Simulation summary

LDA gives intermetallic V2MoAl [P4_2/mmc] (-1.5% uniaxial strain along [110]) a density of states within about 0.2 eV of the Fermi level of 1.409 states/eV per atom.
PBEsol predicts that zirconium tantalum carbide (Zr3TaC2) [C2/m] has a density of states within about 0.4 eV of the Fermi level of 0.566 states/eV per atom, a shear modulus (Hill average) of 67.47 GPa, a Young's modulus (Hill average) of 176.8 GPa, a highest zone-centre vibration of the computed cell of 635.9 cm⁻¹, a Poisson's ratio (Hill average) of 0.310 and a longitudinal speed of sound in a polycrystal of 5.416 km/s.
vdW-DF3-opt1 gives HfNi4Zn2Ge [P4/mmm] a calculated band gap of 0.00 eV.
PET-MAD-S 1.6 (machine-learned potential) predicts that K4In4Po3Te [Cm] has a formation energy of -0.77 eV per atom.
r2SCAN gives plutonium silicide (Pu3Si2) [P4/mbm] a volume of 23.4 Å³ per atom.
MACE-MPA-0 (machine-learned potential) gives intermetallic TaW5Mo [Fmm2] a bulk modulus of 344 GPa.
HISS gives intermetallic Ir3PtNi2 [P3m1] a net magnetic moment of 0.47 μB per atom.
PBEsol gives FeInF6 [R-3m] (remark: not the ground state; doubtful) a volume of 11.0 Å³ per atom.
GFN1-xTB (tight binding) predicts that In6As5Sb [P3m1] has a volume of 29.2 Å³ per atom.
PBEsol predicts that Rb3SbF6 [R3] (+1% biaxial strain in the (0001) plane) has a mean electron effective mass of 2.16 electron masses.
PET-OMat-S (machine-learned potential) predicts that intermetallic CaMgCoGa2 [P4/mmm] has a formation energy of -0.24 eV per atom.
r2SCAN predicts that sodium lanthanum yttrium sulfide (Na2LaYS4) [I-4m2] (remark: doubtful) has a hole mass (harmonic mean over directions) of 0.883 m_e.